formula	symmetry	system	theory	remark	result	experiment
ordered Cd₀.₆Hg₀.₄Te	Cm	Bi at the Cd position (site 3 of 3), 1/9 substitution	PBE+D3(BJ)	doubtful: it includes the strain energy of another functional's geometry	substitutional energy 1.6 eV	-
MoPBr	-	2D slab	PBEsol	doubtful	electron affinity 3.3 eV	-
ordered BaSe₁.₅S₀.₅	Pc	-	r²SCAN	doubtful	direction-averaged optical dielectric constant 5.673; long-wavelength refractive index n∞ averaged over polarisation directions 2.382	-
FeNiSi₄ (11-20) surface	R-3m	3.8 Å thin film	PBE	doubtful	mean NN distance 2.308 Å; extent of the slab's atomic coordinates along the surface normal 2.104 Å; shortest nearest-neighbor distance 2.282 Å	-
AgCu₂Sn (100) surface	Pmmn	8.8 Å thin film	PBE	doubtful	DOS near EF (about ±0.2 eV) 0.254 states/eV per atom	-
As₂Se₃	C2/m	-	HSE06@PBE	-	theoretical electronic band gap 0.9 eV	As2Se3 (phase not stated): optical gap 1.78 eV (single crystal, 298 K, photon energy where absorption coefficient is 100 cm-1)
diamond cubic Si	Fd-3m	(001) surface, 10.9 Å film, hydrogen-capped	PBEsol	-	electron affinity 3.9 eV	-
LuRu₂Si₂	I4/mmm	neutral vacancy on the Lu sublattice, pure-element reservoirs, 25-atom supercell	PET-MAD-S 1.6 (machine-learned potential)	-	ΔEf 4.6 eV	-
Pt3SSe5	P3m1	Sb substituting for S, 1 in 4	PBE+D3(BJ)	-	DOS near EF (about ±0.4 eV) 0.249 states/eV per atom	-
TaCo2Al	P4/mmm	(110) surface, 5.9 Å film	PBEsol	-	workfunction 4.5 eV	-
ZnO (110) surface	F-43m	6.5 Å thin film	PBE+D3(BJ)+U	-	theoretical electronic band gap 1.8 eV	bulk ZnO (zinc blende, F-43m): band gap 3.27 eV
Hf4S2Se3Te3	P3m1	-	PBE+D3(BJ)	-	DOS near EF (about ±0.4 eV) 0.215 states/eV per atom	-